With r2SCAN+rVV10, we obtain for ordered Mg0.25Zn0.75Te (I-42m) a crystallographic density Dx of 5.16 g/cm3, an energy above the lowest-energy combination of other phases of 14 meV/atom and a cohesive energy Ec of 2.75 eV/atom.